DFT results

Crystal  Symmetry  System  Functional  Remark  Binding energy of interstitial P to the vacancy (positive if they attract, without zero-point energy) [eV]  Binding energy of interstitial P to the vacancy (positive if they attract, with zero-point energy from r2SCAN) [eV]
Al  Fm-3m  P bound to a monovacancy, P coordinated by 12 Al  PBEsol on rescaled r2SCAN geometries  not checked against measurements  2.50  2.54
nickel silicide Ni2Si  Pnma  P bound to the Ni vacancy, minimum-energy V_Ni site, P neighbors: 8 Ni, one Si relocated to give Si_Ni + V_Si  r2SCAN+rVV10 on rescaled r2SCAN geometries  not checked against measurements; the lowest interstitial has a host atom off its site, which may take a high barrier to reach; in the undisturbed crystal it would dissolve less, bind to vacancies more strongly and perhaps move faster; includes the vacancy's move to another kind of site  2.54  2.55
titanium nitride Ti2N  P42/mnm  P bound to the N vacancy, P coordinated by 6 Ti  RPBE on rescaled r2SCAN geometries  not checked against measurements; the lowest interstitial has a host atom off its site, which may take a high barrier to reach; in the undisturbed crystal it would dissolve less, bind to vacancies more strongly and perhaps move faster  1.89  1.88